{"formula": "MnFe5PtPd", "sg": "Amm2", "xc": "GAM", "remark": "doubtful: it relaxed to a cell whose proportions differ from the given one's by over 8%", "mean density of states in a window of roughly ±0.2 eV centred on E_F [states/eV per atom]": 0.777, "spin polarization near E_F [%]": -60.62, "largest atomic spin magnetic moment [μ_B]": 3.827}
{"formula": "trigonal ZrMo₃S₆Te₂", "sg": "P3m1, No. 156", "xc": "LDA (VWN)", "mean density of states in a window of roughly ±0.4 eV centred on E_F [states/eV per atom]": 0.211}
{"formula": "rhombohedral Rh₄CoSi₂", "sg": "R3̄m, No. 166", "case": "120° spin spiral", "xc": "DFT-PBEsol", "remark": "doubtful", "total energy relative to the calculation initialised with parallel magnetic moments [meV per Co atom]": -9.692}
{"formula": "rhombohedral Sn₇S₂SeTe₄", "sg": "R3m, No. 160", "xc": "SevenNet-l3i5 (machine-learned potential)", "lowest Γ-point phonon frequency excluding acoustic modes (imaginary reported as negative) [cm⁻¹]": 18.92}
{"formula": "monoclinic SbSe₂", "sg": "C2/m, No. 12", "case": "initial space group C2/m", "xc": "SCAN0", "calculated minimum direct band gap [eV]": 2.018}
{"formula": "tetragonal Nb₂Ir₃", "sg": "I4/mmm, No. 139", "xc": "PET-OMat-S (machine-learned potential)", "formation energy per atom [eV/atom]": -0.35}
{"formula": "D019 Fe₃Ga", "sg": "P6₃/mmc, No. 194", "xc": "MS-PBEl", "magnetization M [μB per atom]": 1.69}
{"formula": "monoclinic CdGa₄O₇", "sg": "C2/c, No. 15", "xc": "DFT-r2SCAN", "unit-cell edge length a [Å]": 12.97, "b lattice parameter [Å]": 9.127, "lattice parameter c [Å]": 5.610, "density [g/cc]": 5.202, "average nearest-neighbor distance [Å]": 1.868, "β (conventional cell) [degrees]": 104.6}
{"formula": "Ti3GaC", "sg": "Pm-3m", "case": "+3% biaxial strain in the (001) plane", "xc": "r2SCAN+SOC", "volume per atom [Å^3/atom]": 14.9}
{"formula": "tetragonal ordered TiTa₀.₅Nb₀.₅RuAl₅", "sg": "I4/mmm, No. 139", "xc": "MACE-MPA-0 (machine-learned potential)", "remark": "doubtful: this method may have relaxed the cell to another structure than the given one", "VRH shear modulus G [GPa]": 37.44, "Hill-averaged Young's modulus [GPa]": 104.0, "elastic constant C11 [GPa]": 269.4, "elastic constant C12 [GPa]": 83.39, "elastic constant C13 [GPa]": 110.9, "elastic constant C33 [GPa]": 253.2}
{"formula": "tetragonal MoRu₅Si₄", "sg": "P4/mmm, No. 123", "xc": "DFT-PBEsol", "formation energy per atom [eV/atom]": -0.59}
{"formula": "orthorhombic Fe₃CoPtNi₇", "sg": "Pmmm, No. 47", "case": "-0.5% biaxial strain parallel to (001)", "xc": "DFT-PBEsol", "magnetization M [μB per atom]": 1.26}